DFT (r2SCAN) predicts that a single interstitial Mo atom in a-SrTiO$_3$ (charge state +6, E$_F$ at midgap, averaged over the lowest-energy site of each cell) (remark: not checked against measurements; a learned potential made the glass) has an E$_{sol}$ vs. bulk Mo of -0.02 eV and an insertion energy relative to an isolated Mo atom of -5.64 eV. rev-vdW-DF2 gives the reaction HiPr-amd* → iPr-amd* + H* on Ni/Si-terminated NiSi(010) (axes b < a < c) (HiPr-amd: N,N'-diisopropylacetamidine, iPr-amd: N,N'-diisopropylacetamidinate) a N-H bond length in the transition state (breaking bond) of 1.51 Å, a magnitude of the TS imaginary frequency with the slab atoms held fixed of 1124 1/cm, a Q$_{ads}$^TS (Bader, net) of -1.68 e and a ΔE$_{ZPE}$‡ for the forward reaction of -0.21 eV. binary-encounter-Bethe (BEB) theory on G0W0 levels//ωB97X-D3(BJ) predicts that gaseous CF3CH2OH (name: 2,2,2-trifluoroethanol) (remark: not checked against measurements) has a total cross section for ionization by electron impact at 12 eV of 0.00145 Å², a total cross section for ionization by electron impact at 15 eV of 0.232 Å², a total cross section for ionization by electron impact at 20 eV of 1.41 Å², a total cross section for ionization by electron impact at 30 eV of 4.25 Å², a total cross section for ionization by electron impact at 50 eV of 7.42 Å² and a total cross section for ionization by electron impact at 70 eV of 8.71 Å². DFT (LDA) gives a bilayer of WSSe (Se-W-S from the bottom) on WSSe (S-W-Se from the bottom) sliding from AbA BcB to AbA CaC stacking (vertical pressure P$_z$ = 4 GPa, site labels in bottom-up order, uppercase anions) (remark: the same calculation in r2SCAN+rVV10 missed its lab check) a shear soliton width (Frenkel-Kontorova model) of 2.54 nm. DFT (r2SCAN) predicts that the complex formed by a substitutional lithium impurity at the gallium site and a substitutional scandium impurity at the gallium site in GaN (charge -2, Cs symmetry, local vibrational mode: the 5th highest of 9, mostly of atoms other than the defect's Li, in a phonon gap) (remark: its lab check passed, but had no case like this) has a Δω$_{harm}$ (⁷Li → ⁶Li at the defect) of 0.2 1/cm and an isotopic shift in harmonic frequency on replacing ¹⁴N with ¹⁵N at a site 2.03 Å from the defect's Li of -5.9 1/cm. hybrid DFT (HSE06) predicts that a substitutional yttrium impurity at the zirconium site in zircon-type ZrSiO$_4$ (charge 0, spin 1/2, about C1 symmetry, nucleus: O with 1 Si at 1.60 Å, 1 Zr at 2.16 Å and 1 Y at 2.37 Å, 2.46 Å from the atom with the most spin) (remark: the defect's images may have set the spin's place) has a ¹⁷O A$_{iso}$ of -3.76 MHz, a ¹⁷O anisotropic hfi parameter (A∥ − a)/2 of -12.8 MHz, a C$_Q$(¹⁷O) of 3.57 MHz, an asymmetry parameter of the electric-field-gradient (EFG) tensor of 0.51, a Voronoi spin population of the atom of 0.071 electrons and a s contribution to the site's PAW-sphere spin magnetisation of 0.001 electrons. DFT-PBEsol gives Hf$_{0.5}$Zr$_{0.5}$O$_2$:(Al,V) in the polar Pca2₁ phase, on 9.38% and 9.38% of cation sites respectively (zero stress, single Hf$_{13}$Zr$_{13}$Al$_3$V$_3$O$_{64}$ SQS, single domain, axis 1 ∥ long axis, axis 3 ∥ P (fluorite reference)) (remark: not checked against measurements) a piezoelectric charge constant d31 of -7.4 pm/V, a piezoelectric charge constant d32 of -1.6 pm/V, a piezoelectric charge constant d15 of -10.8 pm/V and a piezoelectric charge constant d24 of 8.1 pm/V. hybrid DFT (HSE06) predicts that the complex formed by a vacancy on the aluminum sublattice and hydrogen in an interstitial position in theta-Al$_2$O$_3$ (charge -1, spin 1/2, on the Al site with 4 O at a mean 1.77 Å, about Cs symmetry, nucleus: H with 1 O at 0.97 Å, part of the defect, 6.23 Å from the atom with the most spin) has a smallest-magnitude principal value of the ¹H hyperfine tensor of -0.23 MHz, an intermediate-magnitude principal value of the ¹H hyperfine tensor of -0.35 MHz and a ¹H principal hyperfine coupling constant (largest in magnitude) of 0.58 MHz. DFT-PBEsol predicts that amorphous Ru54W36N10 (melt-quenched) (remark: not fully relaxed; a learned potential made the glass) has a density (ρ) of 14.7 g/cm³. HSE06-D3(BJ) gives the band of the bend of OH bonded to Hf and Si (mixed with the Si-O stretch of O bonded to Hf and Si; the higher in wavenumber of 2 such; one mode per cell) at the reacting site after the step (O)2HfCl2* + H2O → (O)2HfCl(OH)* + HCl (earlier: HfCl4 binds at O-H and loses Cl as HCl, then the grafted group loses Cl as HCl to another O-H) on amorphous SiO$_2$ surface with 4.1 OH groups per nm² (1.5 nm² per periodic cell) (remark: such values missed their lab check in r2SCAN+rVV10; one small patch, and a learned potential made the glass; the product may have lower forms) a harmonic frequency ω of 1017 1/cm. r²SCAN on HSE06 geometries predicts that the complex formed by a substitutional carbon impurity at the oxygen site and a substitutional calcium impurity at the zirconium site in monoclinic ZrO$_2$ (P2$_1$/c, #14) (charge -1, spin 1/2, on the O site with 3 Zr at a mean 2.09 Å, about C1 symmetry, nucleus: Zr with 7 O at 2.05 to 2.27 Å, 3.13 Å from the atom with the most spin) (remark: the isotropic part is numerically unsure by about 3 MHz; the isotropic part lacks core polarization; in a test radical the isotropic part was over 25% off the all-electron value) has a ⁹¹Zr Fermi contact term A$_{iso}$ of -15.2 MHz. binary-encounter-Bethe (BEB) theory on G0W0 levels//ωB97X-D3(BJ) predicts that gaseous Ni(PF3)2 (name: bis(trifluorophosphine)nickel) (remark: not checked against measurements) has a total cross section for ionization by electron impact at 70 eV of 15.6 Å², a total cross section for ionization by electron impact at 100 eV of 16.7 Å², a total cross section for ionization by electron impact at 200 eV of 15.5 Å², a total cross section for ionization by electron impact at 500 eV of 10.5 Å² and a total cross section for ionization by electron impact at 1000 eV of 6.77 Å².